DFT results

HSE06 predicts that Ti2S3Te [P3m1] has a DOS within ~0.2 eV of E_F of 0.231 states/eV per atom. HSE12s+SOC gives CrB-type ScSi a DOS within ~0.2 eV of E_F of 0.401 states/eV per atom and an average v_F of 5.526 10⁵ m/s. PBEsol gives YTaAs [#139] (under biaxial strain of +1.5% in the (001) plane) a DOS within ~0.2 eV of E_F of 0.629 states/eV per atom, a strain energy of 7.383 meV per atom and a mean in-plane stress (negative in compression) of 3.858 GPa. r2SCAN+SOC predicts that TiZnSi [Cmcm] has a DOS within ~0.2 eV of E_F of 0.584 states/eV per atom. r²SCAN predicts that Zr₂CS MAX phase (under biaxial strain of -1.5% in the (101̄0) plane) has a DOS within ~0.2 eV of E_F of 0.202 states/eV per atom, a strain energy of 8.066 meV per atom and a mean in-plane stress (negative in compression) of -5.631 GPa. r²SCAN gives TaPt₂ [#63] (+1.5% uniaxial strain parallel to [100]) a DOS within ~0.2 eV of E_F of 0.358 states/eV per atom, a strain energy of 3.774 meV per atom and a σ (uniaxial, tension positive) of 4.956 GPa. LDA gives InAl2NSb2 [Cm] a DOS within ~0.2 eV of E_F of 0.219 states/eV per atom. r²SCAN gives CoPt2Pd2 [I4mm] a DOS within ~0.2 eV of E_F of 1.088 states/eV per atom, a spin polarisation of the electronic states near the Fermi level of -41.96 % and a largest atomic spin magnetic moment of 2.262 μB. optB88-vdW gives AuSn [#139] a DOS within ~0.2 eV of E_F of 0.463 states/eV per atom. HSEsol predicts that Hf₂NbC₂ [#166] has a DOS within ~0.2 eV of E_F of 0.586 states/eV per atom. SCAN predicts that Au₄CuSi [#65] (with the lattice vectors of Au₄CuGa) has a DOS within ~0.2 eV of E_F of 0.306 states/eV per atom. AM05 gives HfIr₃ [#221] (under +2.25% shear between [001] and [110]) a DOS within ~0.2 eV of E_F of 0.681 states/eV per atom, an average v_F of 5.094 10⁵ m/s, a strain energy of 5.565 meV per atom and a shear component of the stress tensor of 5.285 GPa. r2SCAN+SOC gives Ti₄AuSnC₂ [#187] a DOS within ~0.2 eV of E_F of 0.589 states/eV per atom. SCAN+rVV10 predicts that YNi2In4 [I4/mmm] has a DOS within ~0.2 eV of E_F of 0.567 states/eV per atom. PBEsol predicts that LaSc3S4 [Pm-3m] (+1.5% biaxial strain in the (001) plane, other dimensions held) has a DOS within ~0.2 eV of E_F of 0.582 states/eV per atom, a strain energy of 7.011 meV per atom and a mean in-plane stress (negative in compression) of 3.656 GPa. SCAN predicts that AgCu₂Sn [#40] has a DOS within ~0.2 eV of E_F of 0.255 states/eV per atom. vdW-DF-cx predicts that BaLaZr₂O₆ [#123] (with the lattice vectors of BaLaTi₂O₆) has a DOS within ~0.2 eV of E_F of 0.280 states/eV per atom. MS-B86bl predicts that D022 NbAl₃ [#139] (-1% uniaxial strain parallel to [100]) has a DOS within ~0.2 eV of E_F of 0.153 states/eV per atom, an average v_F of 2.901 10⁵ m/s, a strain energy of 1.112 meV per atom and a σ (uniaxial, tension positive) of -2.145 GPa. r2SCAN+SOC predicts that Mg₂ScPb [#123] (with the lattice vectors of Mg₂ScSn) has a DOS within ~0.2 eV of E_F of 0.366 states/eV per atom and an average v_F of 6.261 10⁵ m/s. v2-sregTM predicts that Ti₃Ir₂Si₃ [#189] (with the lattice vectors of Ti₃Ir₂Ge₃) has a DOS within ~0.2 eV of E_F of 0.720 states/eV per atom. PBEsol predicts that TiNb₃B₄ [#25] has a DOS within ~0.2 eV of E_F of 0.274 states/eV per atom, a Hill shear modulus of 206.0 GPa, a VRH-averaged elastic modulus E of 490.3 GPa, an isotropic Poisson ratio (VRH) of 0.190, a longitudinal wave speed c_L in a polycrystal of 8.785 km s⁻¹ and an aggregate shear-wave velocity V_S of 5.435 km s⁻¹. PBEsol+D3(BJ) gives HgGeS [P3m1] a DOS within ~0.2 eV of E_F of 0.203 states/eV per atom and an average v_F of 6.867 10⁵ m/s. LDA predicts that BaSrSn₂Se₆ [#38] has a DOS within ~0.2 eV of E_F of 0.281 states/eV per atom. HSE06 predicts that Hf₂WN₃ [#71] has a DOS within ~0.2 eV of E_F of 0.240 states/eV per atom.